DFT results

We ran DFT-PBEsol on the (11-20) surface of ordered Mg0.25Zn0.75O in P3m1, trigonal (4.9 Å thick film) and found that its VBM depth below vacuum is 5.8 eV.
When the (100) surface of Ga2AlPAs2 in I-4m2, tetragonal (4.0 Å thick film) is calculated with HSE06@PBE, the VBM depth below vacuum is 5.8 eV.
When the (110) surface of HfMoN2O2 in C2/m (11.2 Å film) is calculated with HSE06@PBE, the VBM depth below vacuum is 6.7 eV.
We ran rSCAN on an ultrathin sheet of ZrSnS4 in P2/m, monoclinic (2-layer) and found that its VBM depth below vacuum is 6.9 eV.
We ran DFT-HSE06 on the (001) surface of PtPdTe4 in P21/c (6.6 Å film) and found that its VBM depth below vacuum is 5.2 eV.
We ran DFT-HSE06 on the (010) surface of MgZnO2 in C2/m (6.0 Å film) and found that its VBM depth below vacuum is 5.7 eV.
We ran DFT-PBE on an ultrathin sheet of ordered MoS1.5Te0.5 (remark: doubtful) and found that its VBM depth below vacuum is 5.0 eV.
We ran HSE06@PBE on the (110) surface of GaP (5.8 Å thick film) and found that its VBM depth below vacuum is 5.8 eV. Experimentally, it has an ionisation energy of 5.98 eV (single crystal, (110) face, 1x1 surface).
When an ultrathin sheet of Sb2Te3 (at an in-plane biaxial strain of -0.5%) is calculated with PW91, the VBM depth below vacuum is 4.7 eV.
We ran DFT-PBE on the (010) surface of ordered In0.5Al0.5N in Pmc2_1, orthorhombic (11.6 Å thick film) and found that its VBM depth below vacuum is 5.1 eV.
When the (11-20) surface of Be3HgS2Se2 in R3m, rhombohedral (3.6 Å thick film) is calculated with DFT-PBE, the VBM depth below vacuum is 6.3 eV.
When the (100) surface of In2Al2S5O in C2, monoclinic (4.5 Å thick film) is calculated with DFT-r2SCAN, the VBM depth below vacuum is 6.0 eV.
We ran DFT-PBE on the (10-10) surface of InN (6.2 Å thick film) and found that its VBM depth below vacuum is 5.2 eV.
We ran DFT-PBEsol on the (001) surface of KF in Fm-3m, cubic (5.3 Å thick film) and found that its VBM depth below vacuum is 6.0 eV. Experimentally, KF (Fm-3m) has an ionisation energy of 10.44 eV (photoelectric threshold).
We ran HSE06@PBE on the (001) surface of Ruddlesden-Popper Ba2PbO4 in I4/mmm (13.3 Å film) (remark: doubtful: the step to a band edge, which was taken from another method's bands, may not hold here) and found that its VBM depth below vacuum is 5.1 eV.
When the (100) surface of PbGeSSe in Pmn2_1, orthorhombic (4.0 Å thick film) is calculated with DFT-PBEsol, the VBM depth below vacuum is 4.8 eV.